| formula | space group | case | theory | remark | result |
|---|---|---|---|---|---|
| CsTlCu2Ti2Se6 | Pm | - | LDA | doubtful: it includes the strain energy of another functional's geometry | energy of mixing ΔE$_{mix}$ (reference states: TlCuTiSe$_{3}$ and CsCuTiSe$_{3}$, both in space group P21/m) 10.08 meV atom⁻¹ |
| Al$_{3}$Cu$_{2}$Ru | #123 | - | r2SCAN | - | cell volume per atom 13 Å^3/atom |
| MoTiN | #109 | (110)-oriented surface, 5.9-Å-thick slab | WC | - | mean density of states in a window of roughly ±0.2 eV centred on E$_{F}$ 0.973 states/eV per atom |
| Cu$_{4}$Ni$_{2}$Ca | #139 | - | MACE-MPA-0 (machine-learned potential) | - | single-crystal elastic constant C44 40.14 GPa; Hill-averaged Poisson ratio 0.317; longitudinal wave speed c$_{L}$ in a polycrystal 4.800 km s⁻¹; transverse acoustic velocity v$_{T}$ in polycrystalline form 2.486 km s⁻¹; θ$_{D}$ from elastic constants 344.3 K |